Computed values

| formula | space group | case | method | remark | result |
|---|---|---|---|---|---|
| H-terminated Ge(111) | - | band of the Ge-H stretch of GeH bonded to three Ge (one mode per cell) at the reacting site before the step AsH3(g) + H* → AsH2* + H2(g) (at a surface Ge atom), 1.2 nm² cell | rev-vdW-DF2 | - | harmonic wavenumber 1950 cm-1 |
| α-cristobalite SiO2(101) slab bearing 4.9 single silanols (≡Si-OH) per square nanometer of surface | - | band of the Si-O stretch of OH bonded to Si (mixed with the bend of OH bonded to Si; motion of the slab's own bonds; the lower in wavenumber of 2 such; one mode per cell) at the reacting site after the step Hf-O-H* + ZrCl4 → Hf-O-ZrCl3* + HCl (earlier: HfCl4 binds at O-H and loses Cl as HCl, then H2O replaces the grafted group's Cl with OH, releasing HCl (three times)), 1.6 nm² cell | rev-vdW-DF2 | such values missed their lab check in r2SCAN+rVV10; the product may have lower forms | harmonic wavenumber 890 cm-1 |
| Si | - | Sn_Si–H_i pair, charge +1, Cs symmetry, local vibrational mode: the 2nd highest of 2, a bend or wag of H across its bonds to Si and Sn | r²SCAN | less sure, as it changed much in a smaller cell | harmonic wavenumber 653 cm-1; harmonic wavenumber (³⁰Si in place of ²⁸Si at a Si 1.52 Å from the defect's H) 650 cm-1 |
| gaseous Rh(NO)⁻ | - | doublet, anion of: nitrosylrhodium | ωB97X-D3(BJ) | - | harmonic wavenumber (mode 1 of 3 in ascending order) 250 cm-1; harmonic wavenumber (mode 2 of 3 in ascending order) 729 cm-1; harmonic wavenumber (mode 3 of 3 in ascending order) 1637 cm-1 |
| hydroxylated (0001) surface of α-Al2O3 at a bridging OH coverage of 15.3 nm⁻² | - | band of the bend of OH bonded to two Al (the higher in wavenumber of 2 such; 4 modes per cell) at the reacting site before the step O-H* + Hf(OMe)4 → O-Hf(OMe)3* + MeOH, 1.4 nm² cell | r2SCAN+rVV10 | such values missed their lab check in r2SCAN+rVV10 | harmonic wavenumber (intensity-weighted mean) 941 cm-1; harmonic wavenumber with D in place of H 708 cm-1 |
| gaseous BHCl⁺ | - | singlet, cation of: chlorohydridoboron | ωB97X-D3(BJ) | - | harmonic wavenumber (mode 1 of 4 in ascending order) 724 cm-1; harmonic wavenumber (mode 2 of 4 in ascending order) 724 cm-1; harmonic wavenumber (mode 3 of 4 in ascending order) 1149 cm-1; harmonic wavenumber (mode 4 of 4 in ascending order) 2862 cm-1 |
| bare beta-Si3N4 (0001) | - | band of the C-C stretch of CH3 bonded to C (mixed with the rock of CH3 bonded to C; N-C stretch of CH3 bonded to N; the higher in wavenumber of 2 such; one mode per cell) at the reacting site after the step Hf(NEtMe)4 → Hf(NEtMe)3* + NEtMe*, 1.5 nm² cell | r2SCAN+rVV10 | such values missed their lab check in r2SCAN+rVV10; the product may have lower forms | harmonic wavenumber 998 cm-1 |
| hydroxylated (001) surface of monoclinic HfO2 with 7.6 bridging OH groups per nm² | - | band of the symmetric Si-C stretch of CH3 bonded to Si (one mode per cell) at the reacting site after the step O-H* + SiMe3(NMe2) → O-SiMe3* + HNMe2, 1.1 nm² cell | r2SCAN+rVV10 | such values missed their lab check in r2SCAN+rVV10; the product may have lower forms | harmonic wavenumber 622 cm-1; harmonic wavenumber with D in place of H 549 cm-1 |
| gaseous MoOCl2⁺ | - | doublet, cation of: dichlorooxomolybdenum | ωB97X-D3(BJ) | - | harmonic wavenumber (mode 1 of 6 in ascending order) 102 cm-1; harmonic wavenumber (mode 2 of 6 in ascending order) 171 cm-1; harmonic wavenumber (mode 3 of 6 in ascending order) 252 cm-1; harmonic wavenumber (mode 4 of 6 in ascending order) 483 cm-1; harmonic wavenumber (mode 5 of 6 in ascending order) 528 cm-1; harmonic wavenumber (mode 6 of 6 in ascending order) 1165 cm-1 |
| β-CSi | - | H_i, 3C polytype, charge -1, Td symmetry, local vibrational mode: the only one, 3-fold degenerate | HSE06 at r2SCAN's lattice | - | harmonic wavenumber 1463 cm-1 |
| pristine Ru(0001) | - | band of the twist of NH2 bonded to N and Ru (mixed with the rock of NH2 bonded to N and Ru; one mode per cell) at the reacting site after the step N2H4 → NHNH2* + H* (N2H4 dissociates at a bond to H), 1.0 nm² cell | r2SCAN+rVV10 | such values missed their lab check in r2SCAN+rVV10; the product may have lower forms | harmonic wavenumber 1222 cm-1; harmonic wavenumber with D in place of H 925 cm-1 |
| AlN(10-10) fully covered with Al–NH2 and N–H groups (one adsorbate per top-layer Al or N) | - | band of the wag of NH2 bonded to Al (one mode per cell) at the reacting site after the step N-H* + Hf(NMe2)4 → N-Hf(NMe2)3* + HNMe2, 0.9 nm² cell | rev-vdW-DF2 | the product may have lower forms; less sure, as it couples to atoms that were held | harmonic wavenumber 657 cm-1 |
| gaseous SbCl2I | - | name: dichloroiodoantimony | ωB97X-D3(BJ) | - | harmonic wavenumber (mode 1 of 6 in ascending order) 95 cm-1; harmonic wavenumber (mode 2 of 6 in ascending order) 108 cm-1; harmonic wavenumber (mode 3 of 6 in ascending order) 139 cm-1; harmonic wavenumber (mode 4 of 6 in ascending order) 230 cm-1; harmonic wavenumber (mode 5 of 6 in ascending order) 376 cm-1; harmonic wavenumber (mode 6 of 6 in ascending order) 390 cm-1 |
| beta-Ga2O3 | - | N_O–H_i pair, charge 0, at a 3-fold site of O, Cs symmetry, local vibrational mode: the highest of 3, mainly a stretch of N-H | PBEsol at r2SCAN's lattice | - | harmonic wavenumber 3010 cm-1 |
| ordered Hf0.5Zr0.5O2 | Pc, #7 | Sc_Hf–H_i pair, polar orthorhombic phase, Hf and Zr in alternate (001) planes, charge -2, C1 symmetry, local vibrational mode: the 3rd highest of 3 | r²SCAN | - | harmonic wavenumber 1089 cm-1; harmonic wavenumber (D in place of the defect's H) 823 cm-1 |
| 2H-MoS2 | - | C_S–H_i pair, 2H polytype, at the measured lattice, charge -1, C3v symmetry, local vibrational mode: the 3rd highest of 5 | HSE | - | harmonic wavenumber 638 cm-1 |